DFT results

Calculations on the (1 1 0) face of As$_2$CuSn in I$\bar{4}$2d, tetragonal (thickness t = 6.2 Å) with PBE yield a near-Fermi-level density of states (DOS, window half-width ≈ 0.2 eV) of 0.329 states/eV per atom.

Calculations on delta-Al$_3$Ni$_2$ in P$\bar{3}$m1, trigonal with vdW-DF-C09 yield a near-Fermi-level density of states (DOS, window half-width ≈ 0.2 eV) of 0.262 states/eV per atom.

With LDA, we obtain for the (1 1 0) face of AgCuTi$_2$ in P4mm, tetragonal (thickness t = 4.5 Å) a near-Fermi-level density of states (DOS, window half-width ≈ 0.2 eV) of 1.307 states/eV per atom.

With LDA, we obtain for the (111) surface of LuIn3 in Pm-3m (10.3 Å film) (remark: doubtful) a near-Fermi-level density of states (DOS, window half-width ≈ 0.2 eV) of 0.483 states/eV per atom.

With r2SCAN, we obtain for a 2D sheet of Mn$_2$PSbSe$_6$ in R3, rhombohedral (1-layer) a near-Fermi-level density of states (DOS, window half-width ≈ 0.2 eV) of 0.251 states/eV per atom, a DOS spin polarization near E$_F$ of 99.46 % and a maximum site-projected spin moment of 3.978 μ_B.

With PBE, we obtain for the (11$\bar{2}$0) face of CHfNZr in R3m, rhombohedral (thickness t = 4.9 Å) a near-Fermi-level density of states (DOS, window half-width ≈ 0.2 eV) of 0.414 states/eV per atom.

With LDA, we obtain for the (0 1 0) face of Cr$_3$STi$_3$ in Cm, monoclinic (thickness t = 7.6 Å) (remark: doubtful) a near-Fermi-level density of states (DOS, window half-width ≈ 0.2 eV) of 1.197 states/eV per atom.

Calculations on the (11-20) surface of PbGe2C in P-6m2 (5.9 Å film) with PBE yield a near-Fermi-level density of states (DOS, window half-width ≈ 0.2 eV) of 0.381 states/eV per atom.

Calculations on the (1 1 1) face of body-centered cubic Mo (thickness t = 3.6 Å) with PBE yield a near-Fermi-level density of states (DOS, window half-width ≈ 0.2 eV) of 1.921 states/eV per atom.

Calculations on a 2D sheet of Cl$_2$ScY in P2/m, monoclinic (2 monolayers) with LDA yield a near-Fermi-level density of states (DOS, window half-width ≈ 0.2 eV) of 1.081 states/eV per atom.

With PBE, we obtain for the (110) surface of B2 CoAl in Pm-3m (10.1 Å film) a near-Fermi-level density of states (DOS, window half-width ≈ 0.2 eV) of 0.608 states/eV per atom.

With PBEsol, we obtain for a (11$\bar{2}$0) surface slab of NNb (~8 Å thick, outermost Nb replaced by Hf) a near-Fermi-level density of states (DOS, window half-width ≈ 0.2 eV) of 0.614 states/eV per atom.

With PBEsol, we obtain for NbSi$_2$Ti in Immm, orthorhombic a near-Fermi-level density of states (DOS, window half-width ≈ 0.2 eV) of 0.485 states/eV per atom and an average Fermi velocity of 5.442 10⁵ m/s.

With revPBE, we obtain for the (10-10) surface of hcp Pd in P63/mmc (9.6 Å film) a near-Fermi-level density of states (DOS, window half-width ≈ 0.2 eV) of 1.817 states/eV per atom.

With r2SCAN, we obtain for the (001) surface of CaBi2 in Cmcm (11.3 Å film) a near-Fermi-level density of states (DOS, window half-width ≈ 0.2 eV) of 0.639 states/eV per atom.

With PBE, we obtain for TiMo2Si6 in C222 a near-Fermi-level density of states (DOS, window half-width ≈ 0.2 eV) of 0.386 states/eV per atom.

With PBE+D3(BJ), we obtain for the (1 1 1) face of diamond cubic Sn (slab thickness 15.1 Å, H-passivated) (remark: doubtful) a near-Fermi-level density of states (DOS, window half-width ≈ 0.2 eV) of 0.022 states/eV per atom.

Calculations on the (110) surface of LaNiSi in I41md (7.3 Å film) with r2SCAN yield a near-Fermi-level density of states (DOS, window half-width ≈ 0.2 eV) of 0.637 states/eV per atom.

With LDA, we obtain for the (11$\bar{2}$0) face of AsCaMn$_2$P in P3m1, trigonal (thickness t = 7.5 Å) a near-Fermi-level density of states (DOS, window half-width ≈ 0.2 eV) of 0.574 states/eV per atom, a DOS spin polarization near E$_F$ of 10.70 % and a maximum site-projected spin moment of 2.463 μ_B.

With RPBE, we obtain for the (001) surface of WMo6 in C2/m (5.2 Å film) a near-Fermi-level density of states (DOS, window half-width ≈ 0.2 eV) of 1.224 states/eV per atom.

Calculations on the (100) surface of CeCu2Ge2 in I4/mmm (4.2 Å film) with PBE yield a near-Fermi-level density of states (DOS, window half-width ≈ 0.2 eV) of 1.517 states/eV per atom, a DOS spin polarization near E$_F$ of 75.76 % and a maximum site-projected spin moment of 0.868 μ_B.

With PBE, we obtain for the (1 1 1) face of γ′-Co$_3$Ta (thickness t = 6.3 Å) a near-Fermi-level density of states (DOS, window half-width ≈ 0.2 eV) of 1.795 states/eV per atom.

With revPBE, we obtain for a (111) surface slab of FeNi$_3$ (~8 Å thick, outermost Ni replaced by Pt) a near-Fermi-level density of states (DOS, window half-width ≈ 0.2 eV) of 0.764 states/eV per atom and a maximum site-projected spin moment of 2.955 μ_B.

With rev-vdW-DF2, we obtain for HfPtGe2 in Pmn21 a near-Fermi-level density of states (DOS, window half-width ≈ 0.2 eV) of 0.392 states/eV per atom.